## HgZnTe2 (space group #11)
rev-vdW-DF2 results
calculated density: 6.894 g/cm3
average nearest-neighbour interatomic distance: 2.666 Å
lattice constant a: 6.223 Å
cell length b: 4.407 Å
c lattice constant: 9.155 Å
lattice parameter β (conventional cell): 90.44 °

## Ru2ReSb (space group #139)
DFT-PBEsol results
calculated density: 13.85 g/cm3
average nearest-neighbour interatomic distance: 2.731 Å
mean bond length between the Re site and its 8 nearest neighbours: 2.731 Å